crystal	symmetry	system	functional	remark	result
quaternary Heusler CrFeCoGa	-	-	DFT-LDA	-	D(E) averaged from about 0.2 eV below to about 0.2 eV above E_F 1.164 states/eV per atom; Fermi-surface average of v_F 1.108 10⁵ m/s; electron spin polarization in an energy window around E_F 93.27 %; maximum atom-resolved spin moment 1.202 μB
SrPdRhGe₂	I4̄m2	-	GGA-PBEsol	-	D(E) averaged from about 0.2 eV below to about 0.2 eV above E_F 0.671 states/eV per atom; G_VRH 22.74 GPa; Hill Young's modulus E_H 62.79 GPa; elastic tensor component C11 136.5 GPa; elastic tensor component C12 43.93 GPa; elastic tensor component C13 77.63 GPa
Ba₂ZnCd	P4/mmm	-	LAK	-	D(E) averaged from about 0.2 eV below to about 0.2 eV above E_F 0.801 states/eV per atom; Fermi-surface average of v_F 5.183 10⁵ m/s
In4AlAs3Sb2	R3m	+1.5% biaxial strain in the (0001) plane, other dimensions held	AM05	-	D(E) averaged from about 0.2 eV below to about 0.2 eV above E_F 0.044 states/eV per atom
NbCo₃S₄	P4̄3m	-	SCAN	not the ground state	D(E) averaged from about 0.2 eV below to about 0.2 eV above E_F 0.349 states/eV per atom; electron spin polarization in an energy window around E_F -100 %; maximum atom-resolved spin moment 2.020 μB
Sc₄P₃Se	Pm3̄m	-	TPSS	-	D(E) averaged from about 0.2 eV below to about 0.2 eV above E_F 0.206 states/eV per atom
LiBeP	P6₃/mmc	-	r²SCAN	-	D(E) averaged from about 0.2 eV below to about 0.2 eV above E_F 0.046 states/eV per atom
AuPd₃In₂	Amm2	at the lattice parameters of AuAg₃In₂	HSE	-	D(E) averaged from about 0.2 eV below to about 0.2 eV above E_F 0.346 states/eV per atom
Ti₄NiCu	P4/mmm	-	GGA-PBEsol	-	D(E) averaged from about 0.2 eV below to about 0.2 eV above E_F 0.629 states/eV per atom; G_VRH 61.05 GPa; Hill Young's modulus E_H 160.6 GPa; elastic tensor component C11 232.5 GPa; elastic tensor component C12 82.79 GPa; elastic tensor component C13 125.0 GPa
Ti3Zn2In	Cmmm	-	r²SCAN	-	D(E) averaged from about 0.2 eV below to about 0.2 eV above E_F 0.509 states/eV per atom; electron spin polarization in an energy window around E_F 17.01 %; maximum atom-resolved spin moment 0.915 μB
Fe₃PdO	Pm3̄m	-	r²SCAN	-	D(E) averaged from about 0.2 eV below to about 0.2 eV above E_F 0.791 states/eV per atom; electron spin polarization in an energy window around E_F -62.71 %; maximum atom-resolved spin moment 2.867 μB
Pt₂Zn₂Si	P3̄m1	-	GGA-PBEsol	-	D(E) averaged from about 0.2 eV below to about 0.2 eV above E_F 0.306 states/eV per atom; G_VRH 46.83 GPa; Hill Young's modulus E_H 128.6 GPa; elastic tensor component C11 227.8 GPa; elastic tensor component C12 144.2 GPa; elastic tensor component C13 141.9 GPa
YScSi	P4/nmm	-	HSEsol	-	D(E) averaged from about 0.2 eV below to about 0.2 eV above E_F 0.486 states/eV per atom; G_VRH 62.74 GPa; Hill Young's modulus E_H 151.1 GPa; elastic tensor component C11 144.4 GPa; elastic tensor component C12 61.28 GPa; elastic tensor component C13 38.62 GPa
VTaGe₄	C2/m	at 20 GPa	r²SCAN	-	D(E) averaged from about 0.2 eV below to about 0.2 eV above E_F 0.292 states/eV per atom
In5N3P2	R-3m	-	GGA-PBEsol	doubtful	D(E) averaged from about 0.2 eV below to about 0.2 eV above E_F 0.236 states/eV per atom
Ti₂Zn₃Ga	Pmm2	-	GGA-PBEsol	-	D(E) averaged from about 0.2 eV below to about 0.2 eV above E_F 0.619 states/eV per atom; G_VRH 83.49 GPa; Hill Young's modulus E_H 204.1 GPa; isotropically averaged Drude plasma energy 3.016 eV; orientationally averaged ρλ figure of merit 15.84 10⁻¹⁶ Ω m²; ν_H 0.222
Ca₂PdSi	Amm2	-	OFR2	-	D(E) averaged from about 0.2 eV below to about 0.2 eV above E_F 0.593 states/eV per atom; Fermi-surface average of v_F 4.144 10⁵ m/s
IrCuZnSn	I4̄m2	-	r2SCAN+SOC	-	D(E) averaged from about 0.2 eV below to about 0.2 eV above E_F 0.361 states/eV per atom; Fermi-surface average of v_F 4.907 10⁵ m/s
Sc₃NiAu₂	P4/mmm	-	HSE03	-	D(E) averaged from about 0.2 eV below to about 0.2 eV above E_F 0.563 states/eV per atom
Ti₃WZn₂	P4/mmm	-	HSE	-	D(E) averaged from about 0.2 eV below to about 0.2 eV above E_F 0.560 states/eV per atom
VRuRhZn	F4̄3m	-	EV93	-	D(E) averaged from about 0.2 eV below to about 0.2 eV above E_F 0.231 states/eV per atom; Fermi-surface average of v_F 2.974 10⁵ m/s
Mg₂AuAg	Fm3̄m	starting from the Fm-3m structure	OFR2	-	D(E) averaged from about 0.2 eV below to about 0.2 eV above E_F 0.267 states/eV per atom; Fermi-surface average of v_F 12.78 10⁵ m/s
Zr2WMo3	R-3m	-	rev-vdW-DF2	-	D(E) averaged from about 0.2 eV below to about 0.2 eV above E_F 0.537 states/eV per atom
LuWF6	Fm-3m	-	r²SCAN	-	D(E) averaged from about 0.2 eV below to about 0.2 eV above E_F 1.729 states/eV per atom